Simulation summary

Formula & Symmetry & Case & Functional & Remark & Result \\
\hline
ABC-type thermal ALD of W on W(110) (A = W(C6H6)2, B = O2, C = NH3) & - & doses: 10 Pa for 2 s then 100 Pa for 10 s then 100 Pa for 10 s, with 5 s purges & a mean-field microkinetic model on optB88-vdW//rev-vdW-DF2 (worse than guessing on published processes) & this model missed its lab check; the model has no sink for the precursor's carbon, so any that stays limits growth; saturation is unsure, as dense layers rebuild the surface; no growth of W, with solid W17O47 favoured; that may be false, as this functional puts deposition too far uphill; the lack of growth may be false, as a ligand can't leave in the model & net W GPC at 100 °C 0.00 atoms/nm²; net W GPC at 200 °C 0.00 atoms/nm²; net W GPC at 300 °C 0.00 atoms/nm² \\
Sc at the coincidence-site interface joining Mo(110) to TiN(001) & - & solute coverage 1 atom per 0.84 nm², 12:10 coincidence cell, 26.2° rotation, TiN strained -1.9% and -4.1% & DFT-PBEsol & the same calculation in r2SCAN missed its lab check; an idealized interface, with no sites tried inside the TiN; the fracture surfaces are metastable & ΔW_sep per solute atom (Rice-Wang), solute on the TiN fracture surface, negative for embrittlement 2.65 eV \\
hydroxyl-covered monoclinic HfO2(001) with a bridging OH density of 7.6 × 10¹⁴ cm⁻² & - & C atom (in C9H17N2Zr; bonded to 3 H and N; one of 3 alike) of the adsorbed product of the step O-H* + ZrCp(NMe2)3 → O-Zr(C5H5)(NMe2)2* + HNMe2, adsorbate coverage of 0.95 per nm² & HSE06 ΔSCF on r²SCAN+rVV10 geometries & its lab check passed, but had no case like this; the product may have lower forms & E_B(C 1s) (adsorbate-free surface E_vac = 0, calibrated to one experimental line) 290.26 eV \\
reaction Mo((CH3)3CN)2Cl2* → Mo((CH3)3CN)Cl2* + (CH3)3CN* on Mo(110) precovered with 5.7 CH3 per nm² & - & surface cell area 1.75 nm² & rev-vdW-DF2 & the barrier may be too high, as the path starts above the reactants' lowest state & length of the breaking Mo-N bond in the transition state 2.78 Å; magnitude of the imaginary frequency at the transition state in the rigid-slab approximation 76 1/cm; Bader charge on the adsorbate in the transition state (net) -2.17 e; ZPVE correction to the forward barrier height -0.01 eV \\
wurtzite aluminium nitride & P6_3mc, no. 186 & H–Ga complex (H_i–Ga_Al), charge state 0, total spin 1/2, point group approx. Cs & DFT-HSE06 & this charge is never the stable one & integrated spin density summed over all Al sites 0.07 electrons; integrated spin density summed over all Ga sites 0.00 electrons; integrated spin density summed over all H sites 0.55 electrons; integrated spin density summed over all N sites 0.39 electrons \\
Si0.5Ge0.5(100)-(2×1), with one H on each dimer atom & - & band of the Si-H stretch of SiH bonded to Ge and two Si (mixed with the Si-H stretch of SiH bonded to two Ge and Si; Si-H stretch of SiH bonded to three Ge; one mode per cell), 1.2 nm² cell & DFT-PBEsol & one random arrangement of the alloy & average length of the bonds undergoing the stretching vibration 1.507 Å \\
α-cristobalite SiO2(101) surface with 4.9 single silanol groups/nm² & - & reaction O-AlBr2* + H2O → O-AlBr(OH)* + HBr (co-reactant's ligand exchange; following O-H* + AlBr3 → O-AlBr2* + HBr; the grafted Al is bonded to one O and one OH of the surface), 1.63 nm² supercell & HSE06-D3(BJ)//r²SCAN+rVV10 with a CCSD(T) cluster correction & not checked against measurements & final-state energy with the by-product desorbed, referenced to the isolated reactants 0.56 eV \\
gas-phase ligand exchange Sb(N(CH3)2)3 + Zn(C2H5)2 → Sb(N(CH3)2)2(C2H5) + Zn(N(CH3)2)(C2H5) & - & - & ωB97X-D3(BJ) & - & interatomic distance R(Sb-C) of the newly created bond in the first product 2.14 Å; first-product Mayer bond order for the newly created Sb–C bond 1.04; Hirshfeld charge of Sb in the first product 0.39 e; length of the new zinc–nitrogen bond in the second reaction product 1.82 Å; BO_Mayer(Zn–N) of the new bond in product 2 0.98; Hirshfeld partial charge q(Zn) in the second product 0.50 e \\
bare Ru(0001) & - & C atom (bonded to 3 H and C; one of 12 alike) of intact adsorbed Hf(OtBu)4, coverage 0.63 per nm² & PBEsol ΔSCF on r²SCAN+rVV10 geometries & its lab check passed, but had no case like this & binding energy of the C 1s photoemission line (zero at the Fermi level, calibrated using one measured line) 284.33 eV \\
C & Fd-3m & Be on C's site next to Si on C's site, in its lowest form at each charge & DFT-HSE06 & the pair may not be bound & charge-state -2 relaxation volume, Fermi level pinned to the valence band edge 12.5 Å^3; relaxation volume ΔV_rel of the -2 charge state, Fermi energy at the conduction band edge 10.8 Å^3; strain derivative of the defect formation energy, dE_f/dε, for biaxial tension in the (001) plane, q = -2, E_F at the VBM -645 meV/%; minimum ∂E_form/∂ε over orientations, uniaxial tension along [110] with lateral relaxation, charge state -2, Fermi level at E_v -328 meV/%; formation energy change per unit tensile strain under [110] uniaxial stress, highest value over orientations, q = -2, E_F at the valence band maximum -311 meV/% \\
Sn/Ir(111) (single adatom, B step, triangular microfacet) & - & - & RPBE & the same calculation in r2SCAN+rVV10 missed its lab check on barriers & upper-terrace diffusion barrier (hopping) 0.122 eV; barrier to adatom hopping along the ascending step edge, on the lower terrace side 0.369 eV; downhill hopping barrier across the step, from the upper edge 0.381 eV; step-edge (Ehrlich–Schwoebel) barrier for interlayer hopping, descent saddle minus terrace saddle 0.163 eV \\
S substituting for Ni at the Σ7 (321)[-111] symmetric tilt grain boundary in CsCl-type NiAl & - & Ni-site substitution in the boundary plane, coverage one solute per 0.92 nm² & DFT-r2SCAN & not checked against measurements; the solute relaxes over 1 Å off that site & impurity segregation energy with respect to a substitutional lattice site in bulk NiAl (negative if bound) -1.62 eV \\
MgZnO2 & Pmc21 & Cr on Zn's site, an ordered alloy & r²SCAN with HSE06 band edges & a further charge may be stable; this method missed its lab check & highest stable charge state 2 e; lowest charge state that is stable 0.00 e \\
corundum (aluminum(III) oxide) & - & Cu at an interstitial site (Cu_i), spin magnetic moments of 1 and 0 μB in charge states 0 and -1, respectively, metastable in charge state -1 & DD-r²SCAN & one charge is never the lowest (negative U) & E(0/-1) - E_VBM 8.73 eV; E_CBM - E(0/-1) 1.42 eV \\
interstitial-type H defect near the boundary of non-crystalline HfO2 on non-crystalline Al2O3 & - & site in a-Al2O3 at 1.9 Å from interface no. 1, bound to 1 O in the +1 state and to 2 Al in the -1 state & DFT-HSE06 & one site in one model; the H stays a proton, with its electrons on the stack's own atoms; this method missed its lab check & isotropic Al-27 hyperfine coupling constant of the atom with the largest spin density, charge state 0 568.8 MHz \\
gallium zinc oxide (amorphous, 1 Ga per 5 Zn) & - & Zn atom (bonded to 4 O; 3.46 Å from the defect) at an O vacancy holding one H (charge -1; as H on metal; the missing O was bonded to 2 Ga and 1 Zn; nearest metals Ga at 1.4 Å, Ga at 1.6 Å, Zn at 1.7 Å, Zn at 3.2 Å and Zn at 3.3 Å) & LAK on r²SCAN geometries & such values missed their lab check; a learned potential made the glass; it may ionize in a larger cell; metals trap two of the electrons, and in HSE06 such forms are almost never as stable as charge +1 & ⁶⁷Zn quadrupolar coupling constant C_Q 19.6 MHz \\
InGaZnO4 glass & - & reaction Ga-O + NH3 → Ga-NH2 + H-O of one molecule with one Ga-O bond, reaction at Ga in 4-fold O coordination, cleaving a representative 1.84 Å bond to O that is linked to 2 Ga and 1 Zn at 111° and 113° to the cleaved bond & r²SCAN on r²SCAN+rVV10 geometries & barely checked against measurements; a learned potential made the glass; other bonds change too; probably about 0.2 eV too low, to judge by coupled cluster on molecules; the search is unsure in glasses with a metal; includes the molecule's move from another atom, where it may react more easily; the attacked bond doesn't fully break & transition-state energy above the molecule's lowest state beside the bond 1.53 eV \\
α-AlF3(01-12) at its sixfold site & - & reaction Al* + F* + SiCl4(g) → AlCl* + SiFCl3(g) at a top Al atom (originally bonded to 6 F), 1.92 nm² cell & HSE06-D3(BJ)//r²SCAN+rVV10 & not checked against measurements & ΔE_rxn for the ligand-uptake step -0.18 eV \\
B4 zinc monoxide & - & vacancy–S complex (V_O–S_O), spin magnetic moments of 0 and 1 μB in charge states +2 and +1, respectively, metastable in charge state +1 & HISS & one charge is never the lowest (negative U); such values missed their lab check & vertical photoionization energy for electron emission from charge state +1 2.24 eV; vertical emission energy for radiative capture of a hole by the defect in charge state +1 1.22 eV \\
gas-phase ligand-exchange intermediate (reactants CrO2Cl2 + AlH(CH3)2, products CrH(O)2Cl + Al(CH3)2Cl) & - & S = 0, new bonds formed and old bonds not yet broken & PBE0-D3(BJ)//ωB97X-D3(BJ) & not checked against measurements & enthalpy change from the free reactants at 298 K -105.8 kJ/mol \\
ordered Hf0.5Zr0.5O2 & Pc, no. 7 & W–Al complex (W_Hf–Al_Zr), polar orthorhombic phase, Hf and Zr in alternate (001) planes, charge -1, spin 1, about C1 symmetry, nucleus: Hf with 7 O at 2.05 to 2.24 Å, 3.46 Å from the atom with the most spin & r²SCAN on HSE06 geometries & hardly checked against measurements for such a metal; the isotropic part lacks core polarization & A_iso(¹⁷⁷Hf) 6.86 MHz; ¹⁷⁷Hf dipolar HFC A_dip (A∥ = A_iso + 2A_dip) 0.29 MHz \\
H3PO4-assisted hydrolysis of the Si–N bond in the SiCN cluster model SiF3-N(CH3)2 in aqueous solution & - & 3 added explicit waters, c(etchant) = 1 mol/L, along the associative path & ωB97M-V/SMD//B3LYP-D4 & this method missed its lab check; no saddle was found, so a constrained structure stands in for it & ΔG(TS4) vs. separated reactants (Si–N cleavage, 25 °C) -6.3 kJ/mol \\
cubic CoSi (cobalt monosilicide) & P2_13, no. 198 & migration of the Br interstitial, along the migration path, Br displaces a host Co atom and occupies its site & r²SCAN + harmonic transition-state theory & not checked against measurements; the small cell strains the interstitial, raising its energy; the small cell strains the saddle, raising its energy; one saddle of the network is mostly a move of host atoms, with an assumed prefactor; an unconverged hop may be higher; most of the impurity would be trapped at vacancies, so a measured diffusivity would be lower & log10 diffusivity (m²/s, T = 100 °C) -20.9; log10 diffusivity (m²/s, T = 400 °C) -14.9; log10 diffusivity (m²/s, T = 800 °C) -12.1; diffusion E_a (local Arrhenius slope, 400 °C) 0.99 eV; log10 D_0 (D_0 in m²/s, T = 400 °C) -7.5 \\
GaF3···SiHCl3 precursor complex on the gas-phase silylation pathway to Ga(SiCl3)F2 + HF & - & singlet spin state & ωB97M-V//ωB97X-D3(BJ) & not checked against measurements & enthalpy change from the free reactants at 298 K -46.0 kJ/mol \\